At the r2SCAN meta-GGA level, an O atom (bonded to 2 In and 1 Zn; 3.52 Å from the defect) at an O vacancy holding two H (charge +2; as one H on metal and a hydroxyl; the missing O was bonded to 2 Ga and 1 Zn; nearest metals Ga at 1.9 Å, Ga at 1.9 Å, Zn at 2.6 Å, In at 3.6 Å and Ga at 3.8 Å) in low-density amorphous structure of InGaZnO4 at 5.24 grams per cubic centimetre (remark: not checked against measurements; a learned potential made the glass; without the cell's charged background, about 0.2 eV higher per unit of positive charge; with the core hole its sign may differ) shows an O 1s BE shift (initial state only) vs. mean O BE of the defect-free film of -0.06 eV and an initial-state O 1s core-level shift (CLS) from the same atom's binding energy in the pristine structure of 0.56 eV.